Calculated properties

Task: estimate the ωB97M-V//ωB97X-D3(BJ) result for the gas-phase ion-pair formation e⁻ + Co(CO)(NO) → Co(CO)⁺ + NO⁻ + e⁻ (remark: not checked against measurements; unsure, as CCSD(T) disagrees; spin-contaminated).
Answer: thermochemical threshold at 0 K 8.40 eV

Task: estimate the r2SCAN-D4//ωB97X-D3(BJ) result for the gas-phase dissociation CuCl(CNMe) → CuCl + CNMe (CNMe: methyl isocyanide) (remark: not checked against measurements).
Answer: bond dissociation energy at 0 K 2.67 eV

Task: estimate the HSE06 on r2SCAN geometries result for an O atom (bonded to 3 In and 1 Zn; 3.63 Å from the defect) at an O vacancy (charge 0; the missing O was bonded to 1 In and 3 Zn; nearest metals In at 1.7 Å, Zn at 1.7 Å, Zn at 1.7 Å, Zn at 2.6 Å and Zn at 3.3 Å) in amorphous In-Zn oxide (In:Zn = 1:1) (remark: such values missed their lab check; a learned potential made the glass).
Answer: C_Q(¹⁷O) -2.92 MHz

Q: What does rev-vdW-DF2 give for breakdown of CH3N(C)CH2CN(CH)CH3 already adsorbed on nickel (111) into CH3N(C)CH2CNCH3* and CH*?
A: The d(N–C) at the transition state for the bond being cleaved is 1.85 Å, the magnitude of the TS imaginary frequency with the slab atoms held fixed is 403 cm⁻¹, the Bader charge on the adsorbate in the transition state (net) is -0.84 e and the E_ZPE(TS) − E_ZPE(IS) is -0.05 eV.

Q: What does scalar-relativistic r2SCAN give for an isolated pair of neutral O and Te atoms (lowest electronic state found, spin-unrestricted)?
A: The ⟨S^2⟩ at 0.2 Å separation is 0.00, the ⟨S^2⟩ at 0.25 Å separation is 0.00, the ⟨S^2⟩ at 0.3 Å separation is 0.00, the ⟨S^2⟩ at 0.35 Å separation is 0.00, the ⟨S^2⟩ at 0.4 Å separation is 0.00 and the ⟨S^2⟩ at 0.45 Å separation is 2.01.

Task: estimate the r2SCAN + spin-orbit coupling + Boltzmann transport with a constant mean free path result for Li2PdH2 in I4/mmm (r2SCAN-relaxed structure) (remark: not checked against measurements).
Answer: [ρ(B) − ρ(0)]/ρ(0) (orbital, B ⊥ J, mean of three axes, Bλ = 100 T nm) 0.93 %, [ρ(B) − ρ(0)]/ρ(0) (orbital, B ⊥ J, mean of three axes, Bλ = 1000 T nm) 42 %, orbital Δρ/ρ (B ∥ I, three-axis average, Bℓ = 100 T nm) 1.1 % and orbital Δρ/ρ (B ∥ I, three-axis average, Bℓ = 1000 T nm) 52 %

Task: estimate the r2SCAN+rVV10 result for a pseudomorphic Co film on Al(100).
Answer: biaxial strain ε vs. bcc (100) at equal volume per atom (tensile > 0) 2.1 %

Q: What does scalar-relativistic LDA give for an isolated pair of neutral Ni and La atoms (lowest electronic state found, head-on collision, by centre-of-mass energy) (remark: not checked against measurements)?
A: The closest-approach distance at 1000 eV is 0.633 Å and the closest-approach distance at 3000 eV is 0.4547 Å.

Q: What does a collision-limit estimate on ωB97M-V//PBE0-D3(BJ) give for the gas-phase reaction InMe3(NHMe2) → InMe3 + HNMe2 (remark: not checked against measurements)?
A: The upper-bound log10 k(p→∞) at 200 °C, with k in s⁻¹ is 9.7, the upper-bound log10 k(p→∞) at 300 °C, with k in s⁻¹ is 11.2 and the upper-bound log10 k(p→∞) at 400 °C, with k in s⁻¹ is 12.2.

Task: estimate the dielectric-dependent range-separated hybrid r2SCAN result for substitutional Ru–S vacancy complex, with Ru at the Mo site, in freestanding monolayer 2H-MoS2.
Answer: favored charge state with the Fermi energy at the gap centre 0.00 e, upper limit of the stable charge-state range 1 e and lowest stable charge state -1 e

Q: What does rev-vdW-DF2 give for the reaction cyclo[CH(SiH)CHCHCHCH]* → (Cp)* + SiH* on Si-terminated CoSi2(111) (remark: the barrier may be too low, as DFT didn't follow the whole path)?
A: The d(Si–C) at the transition state for the bond being cleaved is 2.91 Å, the magnitude of the TS imaginary frequency with the slab atoms held fixed is 97 cm⁻¹, the Bader charge on the adsorbate in the transition state (net) is -0.54 e and the E_ZPE(TS) − E_ZPE(IS) is -0.05 eV.

Task: estimate the rev-vdW-DF2 result for the band of the rock of CH3 bonded to Si (the 3rd highest in wavenumber of 3 such; one mode per cell) at the reacting site after the step Si-H* + SiMe3(NMe2) → Si-SiMe3* + HNMe2 on H-terminated 4H-SiC(0001) (one H per surface Si atom) (1.0 nm² per periodic cell) (remark: the product may have lower forms).
Answer: ν̃_harm 675 cm⁻¹

Task: estimate the ωB97M-V//r2SCAN+rVV10 result for Ge2H6 adsorbed on H-terminated Si0.5Ge0.5(100)-(2×1) (one H per dimer atom) (in-plane cell area 1.22 nm²) (remark: not checked against measurements; one random arrangement of the alloy).
Answer: molecular E_ads, negative for exothermic adsorption -0.51 eV

Q: What does r2SCAN+rVV10 give for a gain peak (mostly the symmetric Si-H stretch of SiH3 bonded to Si) in the infrared difference spectrum (after less before, reacting groups only, field normal to the surface, 20 cm-1 line width) of the step SiH4(g) → SiH3* + H* (at the two atoms of one dimer (bare Si and bare Si)) on clean Si(001)-2×1 (2.4 nm² cell) (remark: the product may have lower forms)?
A: The ν̃_harm is 2195 cm⁻¹.

Q: What does r2SCAN ΔSCF give for substitutional Rh on the In site in bixbyite indium(III) oxide in Ia-3 (charge 0, on the In site with 6 O at 2.18 Å, atom: O with 1 Rh at 2.08 Å and 3 In at 2.16 to 2.22 Å, 2.1 Å from the defect) (remark: such values missed their lab check)?
A: The change in oxygen 1s binding energy from its perfect-crystal value is 0.00 eV, the initial-state contribution to the O 1s core-level shift relative to the perfect crystal is 0.18 eV and the final-state contribution to the O 1s core-level shift relative to the perfect crystal is -0.18 eV.

Q: What does RPBE give for Cu at the Σ5 (210)[001] symmetric tilt grain boundary in fcc Ir (one solute atom per 0.83 nm²) (remark: the same calculation in r2SCAN missed its lab check)?
A: The segregation energy at the most stable site, relative to a substitutional site in bulk Ir (negative = favorable segregation) is -0.18 eV.

Q: What does optB88-vdW//rev-vdW-DF2 give for the reaction Ti(CH3)CpCl2* + H* → TiCpCl2* + CH4* on Al-terminated Al3Ti(110) (remark: this method puts whole depositions too far uphill)?
A: The reaction energy relative to isolated adsorbed species, without coadsorbate interactions is -1.15 eV.

Task: estimate the rev-vdW-DF2 result for monolayer WS2 on a polar monolayer of CuGaP2Se6 (2×2 on 1×1 cells, the polar layer strained to fit, the polar layer's dipole away from WS2, which lies on its side without the Cu) (remark: not checked against measurements).
Answer: interlayer E_bind 17.34 meV/Å², interlayer separation measured between the facing planes of atoms 3.360 Å and electrostatic potential jump across the slab, top minus bottom vacuum -0.350 V

Q: What does r2SCAN+rVV10 give for the reaction MoO2Cl2 → MoO2Cl* + Cl* (dissociative adsorption) on MgO(100) clean surface (in-plane supercell area 1.41 nm²) (remark: not checked against measurements)?
A: The adsorption energy of the reactant before it reacts (negative values mean binding) is -1.83 eV.

Q: What does LC-ωPBE-D3(BJ)/SMD//B3LYP-D4 with no outer waters give for the aqueous conversion of [Zr(C4H3O6)(OH)(H2O)3] (pentagonal bipyramidal, singlet, ligand bound by 1 alcohol O and 2 carboxyl O, protonated at alcohol O) to [Zr(C4H4O6)(OH)2(H2O)2] (octahedral, singlet, ligand bound by 2 carboxyl O, protonated at alcohol O ×2) (balanced by liquid water; ligand, in any protonation state: L-tartrate) (remark: not checked against measurements)?
A: The standard Gibbs energy change at 25 °C is 13.9 kJ/mol.

Q: What does PBE0-D3(BJ)//ωB97X-D3(BJ) give for the gas-phase dissociative ionization e⁻ + SiEt(OMe)3 → Si(OMe)3 + C2H5⁺ + 2 e⁻ (remark: not checked against measurements)?
A: The thermochemical threshold at 0 K is 11.94 eV.

Task: estimate the CCSD(T)//ωB97X-D3(BJ) result for the gas-phase dissociative ionization e⁻ + As(tBu)Cl2 → AsCl2 + tBu⁺ + 2 e⁻ (remark: not checked against measurements).
Answer: thermochemical threshold at 0 K 9.37 eV

Task: estimate the PBEsol on rescaled r2SCAN cells result for amorphous Ta36Si14N50 (without spin) (remark: not checked against measurements; a learned potential made the glass).
Answer: mass-to-volume ratio 10.33 g cm⁻³

Q: What does PBE0-D3(BJ)/SMD//B3LYP-D4 with 12 explicit outer waters give for the aqueous equilibrium [Ce(H2O)9]⁴⁺ + C2O4²⁻ ⇌ [Ce(C2O4)(H2O)6]²⁺ + 3 H2O (ligand, in any protonation state: oxalate) (remark: the same calculation in ωB97M-V/SMD missed its lab check; the method's mean absolute error on like measurements is 2.2 log units)?
A: The base-10 logarithm of the binding constant K at 25 °C is 17.4.

Task: estimate the HSE06 on r2SCAN geometries result for an In atom (neighbours O at 2.03, 2.07, 2.09, 2.25 and 2.34 Å; nearest metal Ga at 3.22 Å; 5.47 Å from the defect) at an O vacancy holding one H (charge 0; as H on metal; the missing O was bonded to 1 Ga and 2 Zn; nearest metals Ga at 1.7 Å, Zn at 2.1 Å, In at 2.6 Å, Zn at 3.0 Å and Zn at 3.4 Å) in glassy InGaZnO4 (remark: a learned potential made the glass; this form is never the stable one in HSE06).
Answer: atomic s spin population ρ_s in the PAW sphere 0.005 electrons, p-electron spin moment of the atom within its PAW sphere 0.002 electrons and l = 2 spin population in the atom's PAW augmentation sphere 0.000 electrons

Q: What does HSE06 ΔSCF on r2SCAN+rVV10 geometries give for a surface Al atom (bonded to 3 O, and to I of the adsorbate; 0.4 Å above the adsorbate-free surface's top heavy atom; one of 3 alike) beside reacted TiI4 (split into I3Ti (on Al and O) and I (on Al)) on Al2O3(0001) (α phase, clean surface) (θ = 0.73 nm⁻²) (remark: its lab check passed, but had no case like this; its calibration, in a metal, may not carry over; other products may be lower)?
A: The Al 2p3/2 XPS binding energy referred to the vacuum level of the surface before adsorption and calibrated to a single measured peak is 78.97 eV.

Q: What does HSE06 on r2SCAN+rVV10 geometries give for Hf substituting for Zr at the 180° domain wall on (010) in ferroelectric orthorhombic (Pca2_1) Hf0.5Zr0.5O2 (wall preserving the tetragonal pattern and polar-layer registry, alternating cation layers stacked along c, defect of charge 0 at (0.5, 0, 0.5) in the nonpolar parent cell, one per 53 Å² of wall) (remark: not checked against measurements)?
A: The trapping energy of the defect at the domain wall, positive if attractive is -0.002 eV and the unsigned energy difference of the defect between the two domains is 0.002 eV.

Q: What does ωB97M-V//PBE0-D3(BJ) give for the gas-phase reaction MoCpEt(CO)3 + H2 → MoCpH(CO)3 + C2H6 (remark: not checked against measurements)?
A: The enthalpy change of the reaction at 298 K is -95.6 kJ/mol, the free energy change ΔG for the reaction at 298 K, 1 bar is -111 kJ/mol, the free energy change ΔG for the reaction at 500 K, 1 bar is -121 kJ/mol and the free energy change ΔG for the reaction at 700 K, 1 bar is -129 kJ/mol.

Task: estimate the HSE06 ΔSCF on r2SCAN geometries result for a Ga atom (neighbours O at 1.82, 1.89, 1.94 and 2.19 Å; H at 1.68 Å; nearest metal Zn at 3.03 Å; 1.68 Å from the defect) at an O vacancy holding one H (charge -1; as H on metal; the missing O was bonded to 2 In and 1 Ga; nearest metals Ga at 1.7 Å, In at 2.1 Å, Zn at 2.7 Å, In at 3.4 Å and Zn at 3.5 Å) in amorphous phase of In-Ga-Zn-O with 4:2:3 cation stoichiometry (remark: not checked against measurements; a learned potential made the glass; it may ionize in a larger cell; metals trap two of the electrons, and in HSE06 such forms are almost never as stable as charge +1; includes a lasting rearrangement of the glass; without the cell's charged background, about 0.2 eV higher per unit of positive charge).
Answer: Ga 2p binding energy relative to the average for gallium in the defect-free film 0.10 eV

Task: estimate the PBEsol ΔSCF on r2SCAN+rVV10 geometries result for an Ir atom (bonded to 9 C) of gaseous (1,5-cyclooctadiene)(ethylcyclopentadienyl)iridium (Ir(EtCp)(cod)) (isolated-molecule calculation) (remark: its lab check passed, but lacked some of these elements; less sure for a transition metal in a compound).
Answer: core-level Ir 4f7/2 binding-energy shift (relative to Ir bonded to 6 O in gaseous Ir(acac)3) -0.68 eV

Task: estimate the rev-vdW-DF2 result for SiI3OC(CH3)(CHC(CH3)(O)) adsorption on Co/Si-terminated CoSi(100) (remark: a lower, chelated state may have been missed).
Answer: ΔZPVE on adsorption -0.05 eV, q_Bader(ads) -0.85 e, ΔΦ (after minus before adsorption) at one adsorbate per 1.56 nm² -0.60 eV and highest harmonic vibrational frequency of the adsorbate 3070 cm⁻¹

Task: estimate the scalar-relativistic MP2 result for the N–Ar pair (neutral atoms, isolated) (lowest-energy electronic solution found, vs. two non-interacting atoms) (remark: not checked against measurements).
Answer: V(r = 0.8 Å) 75.41 eV, V(r = 0.9 Å) 44.05 eV, V(r = 1 Å) 26.28 eV, V(r = 1.1 Å) 16.25 eV, V(r = 1.2 Å) 10.60 eV and V(r = 1.3 Å) 7.385 eV